DFT results

According to DFT (PBEsol), the (010) surface of Pd5Se in C2/m (6.5 Å film) has a density of states within about 0.2 eV of the Fermi energy of 0.891 states/eV per atom.
At the r2SCAN+SOC level, Sc4HfRu in P4/mmm, #123 (remark: doubtful: it includes the strain energy of another functional's geometry) shows a heat of formation of -0.24 eV per atom.
According to optB88-vdW, a Sr2CaIr(010) slab in Pnma, #62 (film 14.5 angstroms in thickness) (remark: doubtful: it includes the strain energy of another functional's geometry) has a surface energy σ of 0.48 J/m^2.
According to DFT (r2SCAN), a rutile-type silica(100) slab (film 8.4 angstroms in thickness) has a valence band maximum below the vacuum level of 9.07 eV. Experiment gives SiO2 (amorphous) an ionisation energy of 9.4 eV.